DFT results

HSE gives the gold interstitial in c-boron nitride (in the energetically most favorable arrangement on its migration route) (remark: not checked against measurements) a relaxation volume of the defect with charge +1, electron chemical potential at the VBM of 23.9 Å³ and a relaxation volume (charge state +1, electron reservoir at the CBM) of 24.4 Å³.
DD-r2SCAN predicts that Mg on Al's site next to a vacancy of O in theta-Al2O3 (C2/m) (in its lowest form at each charge) (remark: not checked against measurements) has a relaxation volume of the defect with charge +1, electron chemical potential at the VBM of 4.9 Å³, a relaxation volume (charge state +1, electron reservoir at the CBM) of 12.2 Å³, a slope of defect formation energy vs. (001) biaxial tensile strain, charge state +1, Fermi level at VBM of -18 meV/% and a dE^f/dε under [100] uniaxial tension, charge state +1, E_F = E_V of 4 meV/%.
r²SCAN predicts that the complex formed by a substitutional tellurium impurity and a substitutional zinc impurity in elemental silicon-I (global-minimum configuration found for each charge state) has a relaxation volume of the defect with charge +1, electron chemical potential at the VBM of 14.5 Å³, a relaxation volume (charge state +1, electron reservoir at the CBM) of 11.7 Å³, a min. slope of formation energy vs. (001) biaxial tensile strain across orientational variants of the defect, q = +1, E_F = VBM of -140 meV/%, a max. slope of formation energy vs. (001) biaxial tensile strain across orientational variants of the defect, q = +1, E_F = VBM of -97 meV/%, a minimum ∂E_form/∂ε over orientations, uniaxial tension along [110] with lateral relaxation, charge state +1, Fermi level at E_v of -86 meV/% and a formation energy change per unit tensile strain under [110] uniaxial stress, highest value over orientations, q = +1, E_F at the valence band maximum of -24 meV/%.
HSE predicts that the complex formed by a sulfur substitutional on oxygen and an oxygen monovacancy in m-hafnium(IV) oxide (global-minimum configuration found for each charge state) (remark: not checked against measurements) has a relaxation volume in charge state 0 of 2.4 Å³, a biaxial strain coefficient of the formation energy, (001) plane, tensile strain positive, charge state q = 0 of -243 meV/% and a strain derivative of the defect formation energy under uniaxial tension along [100], charge state 0 of -18 meV/%.
DD-r2SCAN gives the complex formed by a boron substitutional on silicon and a phosphorus substitutional on silicon in orthorhombic Si₂N₂O (disilicon dinitride oxide) (Cmc2₁) (global-minimum configuration found for each charge state) (remark: not checked against measurements) a relaxation volume in charge state 0 of -7.6 Å³, a biaxial strain coefficient of the formation energy, (001) plane, tensile strain positive, charge state q = 0 of 28 meV/% and a strain derivative of the defect formation energy under uniaxial tension along [100], charge state 0 of -64 meV/%.
GGA-PBEsol gives the potassium interstitial in hafnon (hafnium(IV) silicate) (in the energetically most favorable arrangement on its migration route) (remark: not checked against measurements) a relaxation volume of the defect with charge +1, electron chemical potential at the VBM of 14.4 Å³ and a relaxation volume (charge state +1, electron reservoir at the CBM) of 18.0 Å³.
DD-r2SCAN gives the complex formed by a zirconium substitutional on lanthanum and a lanthanum monovacancy in hexagonal lanthanum sesquioxide (P3̄m1) (global-minimum configuration found for each charge state) (remark: not checked against measurements) a relaxation volume of the defect with charge -2, electron chemical potential at the VBM of 0.9 Å³, a relaxation volume (charge state -2, electron reservoir at the CBM) of 0.0 Å³, a slope of defect formation energy vs. (001) biaxial tensile strain, charge state -2, Fermi level at VBM of -45 meV/%, a minimum ∂E_form/∂ε over orientations, uniaxial tension along [100] with lateral relaxation, charge state -2, Fermi level at E_v of -15 meV/% and a formation energy change per unit tensile strain under [100] uniaxial stress, highest value over orientations, q = -2, E_F at the valence band maximum of 1 meV/%.
HSE gives Ca on Ga's site next to Mn on Ga's site in wurtzite GaN (P63mc) (in its lowest form at each charge) (remark: not checked against measurements) a relaxation volume in charge state 0 of 9.8 Å³, a biaxial strain coefficient of the formation energy, (001) plane, tensile strain positive, charge state q = 0 of -259 meV/%, a dE_f/dε for uniaxial stress ∥ [100] (ε > 0 in tension, q = 0, min. over orientations) of -116 meV/% and a maximum ∂E_form/∂ε over orientations, uniaxial tension along [100] with lateral relaxation, charge state 0 of -74 meV/%.
HSE predicts that the complex formed by antisite silicon on the carbon sublattice and the oxygen interstitial in 4H-carborundum (global-minimum configuration found for each charge state) (remark: not checked against measurements) has a relaxation volume in charge state 0 of 22.5 Å³, a biaxial strain coefficient of the formation energy, (001) plane, tensile strain positive, charge state q = 0 of -642 meV/%, a dE_f/dε for uniaxial stress ∥ [100] (ε > 0 in tension, q = 0, min. over orientations) of -317 meV/% and a maximum ∂E_form/∂ε over orientations, uniaxial tension along [100] with lateral relaxation, charge state 0 of -173 meV/%.
r²SCAN predicts that Sn on Si's site next to Zr on Si's site in α-quartz SiO2 (P3221) (in its lowest form at each charge) (remark: not checked against measurements) has a relaxation volume of the defect with charge +1, electron chemical potential at the VBM of 14.4 Å³ and a relaxation volume (charge state +1, electron reservoir at the CBM) of 29.3 Å³.
r²SCAN predicts that the complex formed by a nitrogen substitutional on oxygen and a titanium substitutional on zirconium in m-zirconium(IV) oxide (global-minimum configuration found for each charge state) (remark: not checked against measurements) has a relaxation volume of the defect with charge -1, electron chemical potential at the VBM of -2.5 Å³, a relaxation volume (charge state -1, electron reservoir at the CBM) of -2.6 Å³, a slope of defect formation energy vs. (001) biaxial tensile strain, charge state -1, Fermi level at VBM of 67 meV/% and a dE^f/dε under [100] uniaxial tension, charge state -1, E_F = E_V of -21 meV/%.
DD-r2SCAN predicts that Si on As's site next to Si on Ga's site in zinc-blende GaAs (F-43m) (in its lowest form at each charge) has a relaxation volume in charge state 0 of -4.7 Å³, a biaxial strain coefficient of the formation energy, (001) plane, tensile strain positive, charge state q = 0 of 25 meV/%, a dE_f/dε for uniaxial stress ∥ [110] (ε > 0 in tension, q = 0, min. over orientations) of 11 meV/% and a maximum ∂E_form/∂ε over orientations, uniaxial tension along [110] with lateral relaxation, charge state 0 of 13 meV/%.
DD-r2SCAN gives the complex formed by an aluminum substitutional on zirconium and a fluorine substitutional on oxygen in ordered Hf₀.₅Zr₀.₅O₂ (Pc) (chemically ordered alloy, most stable configuration at every charge state) (remark: not checked against measurements) a relaxation volume of the defect with charge -2, electron chemical potential at the VBM of 2.5 Å³, a relaxation volume (charge state -2, electron reservoir at the CBM) of -1.8 Å³, a slope of defect formation energy vs. (001) biaxial tensile strain, charge state -2, Fermi level at VBM of -1 meV/% and a dE^f/dε under [100] uniaxial tension, charge state -2, E_F = E_V of 16 meV/%.
DD-r2SCAN predicts that Be on Ga's site next to C on O's site in beta-Ga2O3 (C2/m) (in its lowest form at each charge) (remark: not checked against measurements) has a relaxation volume of the defect with charge +3, electron chemical potential at the VBM of 5.1 Å³, a relaxation volume (charge state +3, electron reservoir at the CBM) of 26.6 Å³, a slope of defect formation energy vs. (001) biaxial tensile strain, charge state +3, Fermi level at VBM of 139 meV/% and a dE^f/dε under [100] uniaxial tension, charge state +3, E_F = E_V of 131 meV/%.
r²SCAN predicts that Pd on Sn's site in rutile SnO2 (P42/mnm) (in its lowest form at each charge) (remark: not checked against measurements) has a relaxation volume in charge state 0 of -4.2 Å³, a biaxial strain coefficient of the formation energy, (001) plane, tensile strain positive, charge state q = 0 of 70 meV/% and a strain derivative of the defect formation energy under uniaxial tension along [100], charge state 0 of 14 meV/%.
r²SCAN predicts that the complex formed by a tellurium substitutional on arsenic and an aluminum monovacancy in B3 aluminium arsenide (global-minimum configuration found for each charge state) (remark: the spin is unsure; not checked against measurements) has a relaxation volume in charge state 0 of 1.7 Å³, a lower bound over defect orientations of the formation energy change per unit tensile biaxial strain in the (001) plane, defect charge 0 of -25 meV/%, a maximum dE_f/dε over defect orientations for biaxial tensile strain in the (001) plane, charge state 0 of 0 meV/%, a dE_f/dε for uniaxial stress ∥ [110] (ε > 0 in tension, q = 0, min. over orientations) of -29 meV/% and a maximum ∂E_form/∂ε over orientations, uniaxial tension along [110] with lateral relaxation, charge state 0 of 11 meV/%.